DFT results

1. rhombohedral GaInO4Zn [#160], Ti substituting for Zn, ordered model, q = +2, n_def = 1×10²⁰ cm⁻³, T = 300 K, BTE-RTA without phonon-carrier scattering: HSE06 (partly with r²SCAN force constants) + T-matrix and Boltzmann transport (remark: the same calculation in r2SCAN missed its lab check on dopants that give free carriers; the defect's scattering is probably a little low; the real, disordered material conducts heat much less well) phonon mean free path (below which 50% of the heat is carried) 190 nm